crystal & case & functional & remark & ΔE of ligand uptake [eV] \\
\hline
pristine MgO(100) surface & reaction MgCl2* + CO(g) → MgCl2(CO)* at a top Mg atom (originally bonded to 5 O), in-plane supercell area: 1.41 nm2 & ωB97M-V//r2SCAN+rVV10 & not checked against measurements; a state may be metastable & 0.18 \\